Q: What does LDA give for ZrO<sub>2</sub> (T phase, P42/nmc symmetry) (clamped to the polar phase's (011) plane at -3% biaxial strain, in its own lowest orientation) (remark: not checked against measurements)?
A: The shortest pseudocubic lattice parameter is 5.010 Å, the intermediate-length cell edge in the pseudocubic setting is 5.057 Å and the longest edge of the pseudocubic cell is 5.090 Å.

Q: What does LDA give for t-Hf<sub>0.5</sub>Zr<sub>0.5</sub>O<sub>2</sub>:La (P42/nmc) with 6.25% La on the cation sublattice and 1.56% charge-compensating V_O on the O sublattice (stress-free, one quasi-random Hf15Zr15La2O63 cell) (remark: not checked against measurements)?
A: The shortest pseudocubic lattice parameter is 5.055 Å, the intermediate-length cell edge in the pseudocubic setting is 5.061 Å and the longest edge of the pseudocubic cell is 5.125 Å.

Q: What does r2SCAN give for t-ZrO<sub>2</sub>:Ni (P42/nmc) with 9.38% Ni on the cation sublattice and 4.69% charge-compensating V_O on the O sublattice (stress-free, one quasi-random Zr29Ni3O61 cell) (remark: not checked against measurements)?
A: The shortest pseudocubic lattice parameter is 5.080 Å, the intermediate-length cell edge in the pseudocubic setting is 5.118 Å and the longest edge of the pseudocubic cell is 5.132 Å.

Q: What does r2SCAN give for Hf<sub>0.5</sub>Zr<sub>0.5</sub>O<sub>2</sub> (T phase, P42/nmc symmetry) (clamped to the polar phase's (001) plane at -3% biaxial strain, in its own lowest orientation, one quasi-random Hf16Zr16O64 cell) (remark: not checked against measurements)?
A: The shortest pseudocubic lattice parameter is 4.899 Å, the intermediate-length cell edge in the pseudocubic setting is 5.109 Å and the longest edge of the pseudocubic cell is 5.259 Å.

Task: estimate the PBEsol result for antipolar orthorhombic (Pbca) Hf0.5Zr0.5O2 with Gd on 6.25% of the cation sites and compensating vacancies on 1.56% of the O sites (clamped to the polar phase's (001) plane at -1% biaxial strain, in its own lowest orientation, one quasi-random Hf15Zr15Gd2O63 cell) (remark: not checked against measurements).
Answer: shortest pseudocubic lattice parameter 5.002 Å, intermediate-length cell edge in the pseudocubic setting 5.115 Å and longest edge of the pseudocubic cell 5.207 Å

Task: estimate the r²SCAN+rVV10 result for monoclinic (P21/c) ZrO2 with N on 3.12% of the anion sites and F on 3.12% of the anion sites (stress-free, Zr32O60N2F2 cell) (remark: not checked against measurements).
Answer: shortest pseudocubic lattice parameter 5.149 Å, intermediate-length cell edge in the pseudocubic setting 5.223 Å and longest edge of the pseudocubic cell 5.312 Å

Task: estimate the r²SCAN+rVV10 result for antipolar orthorhombic ZrO<sub>2</sub> (Pbca) with 12.5% of the cations replaced by Ga and 6.25% of the anions by F (stress-free, one quasi-random Zr28Ga4O60F4 cell) (remark: not checked against measurements).
Answer: shortest pseudocubic lattice parameter 5.019 Å, intermediate-length cell edge in the pseudocubic setting 5.076 Å and longest edge of the pseudocubic cell 5.242 Å

Task: estimate the r²SCAN+rVV10 result for tetragonal (P42/nmc) ZrO2 with Ca on 3.12% of the cation sites and compensating vacancies on 1.56% of the O sites (clamped to the polar phase's (111) plane at +2% biaxial strain, in its own lowest orientation, one quasi-random Zr31CaO63 cell) (remark: not checked against measurements; the tetragonal cell is distorted, and is tetragonal only on average).
Answer: shortest pseudocubic lattice parameter 5.126 Å, intermediate-length cell edge in the pseudocubic setting 5.128 Å and longest edge of the pseudocubic cell 5.241 Å

Task: estimate the r²SCAN+rVV10 result for orthorhombic antipolar Hf<sub>0.5</sub>Zr<sub>0.5</sub>O<sub>2</sub> (space group No. 61, Pbca) containing calcium on 6.25% and tungsten on 6.25% of its cation sites (stress-free, one quasi-random Hf14Zr14Ca2W2O64 cell) (remark: not checked against measurements).
Answer: shortest pseudocubic lattice parameter 5.020 Å, intermediate-length cell edge in the pseudocubic setting 5.077 Å and longest edge of the pseudocubic cell 5.236 Å

Task: estimate the LDA result for polar orthorhombic (Pca21) Hf<sub>0.5</sub>Zr<sub>0.5</sub>O<sub>2</sub> with Ga on 6.25% of the cation sites and compensating vacancies on 1.56% of the O sites (clamped to the polar phase's (001) plane at -2% biaxial strain, in its own lowest orientation, one quasi-random Hf15Zr15Ga2O63 cell) (remark: not checked against measurements).
Answer: shortest pseudocubic lattice parameter 4.886 Å, intermediate-length cell edge in the pseudocubic setting 5.082 Å and longest edge of the pseudocubic cell 5.207 Å

Q: What does r²SCAN+rVV10 give for magnesium-doped HfO<sub>2</sub>, antipolar orthorhombic phase (Pbca), 3.12% of cation sites doped, 1.56% of oxygen sites vacant as compensation (clamped to the polar phase's (111) plane at +2% biaxial strain, in its own lowest orientation, one quasi-random Hf31MgO63 cell) (remark: not checked against measurements)?
A: The shortest pseudocubic lattice parameter is 5.047 Å, the intermediate-length cell edge in the pseudocubic setting is 5.091 Å and the longest edge of the pseudocubic cell is 5.268 Å.

Q: What does PBEsol give for the tetragonal (P42/nmc) phase of Hf<sub>0.5</sub>Zr<sub>0.5</sub>O<sub>2</sub> with cation-site Y on 6.25% of cation sites and anion-site F on 3.12% of anion sites (stress-free, one quasi-random Hf15Zr15Y2O62F2 cell) (remark: not checked against measurements)?
A: The shortest pseudocubic lattice parameter is 5.078 Å, the intermediate-length cell edge in the pseudocubic setting is 5.087 Å and the longest edge of the pseudocubic cell is 5.185 Å.

Task: estimate the r²SCAN+rVV10 result for strontium-doped HfO<sub>2</sub>, antipolar orthorhombic phase (Pbca), 3.12% of cation sites doped, 1.56% of oxygen sites vacant as compensation (clamped to the polar phase's (111) plane at -2% biaxial strain, in its own lowest orientation, one quasi-random Hf31SrO63 cell) (remark: not checked against measurements).
Answer: shortest pseudocubic lattice parameter 4.969 Å, intermediate-length cell edge in the pseudocubic setting 5.040 Å and longest edge of the pseudocubic cell 5.196 Å

Task: estimate the r²SCAN+rVV10 result for t-Hf<sub>0.5</sub>Zr<sub>0.5</sub>O<sub>2</sub>:Mg (P42/nmc) with 6.25% Mg on the cation sublattice and 3.12% charge-compensating V_O on the O sublattice (clamped to the polar phase's (001) plane at +2% biaxial strain, in its own lowest orientation, one quasi-random Hf15Zr15Mg2O62 cell) (remark: not checked against measurements; the tetragonal cell is distorted, and is tetragonal only on average).
Answer: shortest pseudocubic lattice parameter 5.024 Å, intermediate-length cell edge in the pseudocubic setting 5.146 Å and longest edge of the pseudocubic cell 5.324 Å

Task: estimate the r2SCAN result for t-HfO<sub>2</sub>:Be (P42/nmc) with 6.25% Be on the cation sublattice and 3.12% charge-compensating V_O on the O sublattice (stress-free, one quasi-random Hf30Be2O62 cell) (remark: not checked against measurements; the tetragonal cell is distorted, and is tetragonal only on average).
Answer: shortest pseudocubic lattice parameter 5.066 Å, intermediate-length cell edge in the pseudocubic setting 5.071 Å and longest edge of the pseudocubic cell 5.158 Å

Q: What does r2SCAN give for monoclinic (P21/c) HfO2 with Ba on 3.12% of the cation sites and compensating vacancies on 1.56% of the O sites (clamped to the polar phase's (001) plane at -2% biaxial strain, in its own lowest orientation, one quasi-random Hf31BaO63 cell) (remark: not checked against measurements)?
A: The shortest pseudocubic lattice parameter is 4.932 Å, the intermediate-length cell edge in the pseudocubic setting is 5.164 Å and the longest edge of the pseudocubic cell is 5.370 Å.